How well do first-principles methods describe rutile NiF2 (P42/mnm)?

Transverse speed of sound: calculated: r2SCAN 2.967 km/s; BEEF-vdW 2.97 km/s; revPBE 2.97 km/s; PBE+U 3.03 km/s; r2SCAN+D3 2.86 km/s; BLYP 2.99 km/s; r2SCAN+rVV10 2.61 km/s; r2SCAN+U 3.01 km/s; RPBE 2.96 km/s; rev-vdW-DF2 2.81 km/s; PBE 2.95 km/s; LDA 2.81 km/s; PBEsol 2.901 km/s; PET-OMat-S (machine-learned potential) 3.131 km/s | expt.: 3.088 km/s (rutile, 300 K, isotropic Hill average from single-crystal elastic constants, ultrasonic pulse)
Band gap: calculated: GW (G₀W₀@r2SCAN) 6.52 eV; mBJ 6.31 eV; RPBE 1.42 eV; r2SCAN+rVV10 3.03 eV; LAK 3.44 eV; optB88-vdW 1.39 eV; PW91 1.42 eV; PBE0 6.76 eV; r2SCAN 2.99 eV; HSE06 5.98 eV; r2SCAN+D3 3.04 eV; OFR2 2.14 eV; LDA 0.73 eV; HSEsol 5.73 eV | expt.: 9.0 eV
Longitudinal speed of sound: calculated: SevenNet-l3i5 (machine-learned potential) 6.065 km/s; r2SCAN+D3 6.11 km/s; optB86b-vdW 5.88 km/s; r2SCAN 6.202 km/s; revPBE 5.72 km/s; RPBE 5.66 km/s; rVV10 5.96 km/s; PBE+U 5.92 km/s; r2SCAN+U 6.17 km/s; LDA 6.24 km/s; AM05 5.99 km/s; BEEF-vdW 5.8 km/s; PBEsol 6.07 km/s; PBE 5.902 km/s | expt.: 6.147 km/s (rutile, 300 K, isotropic Hill average from single-crystal elastic constants, ultrasonic pulse)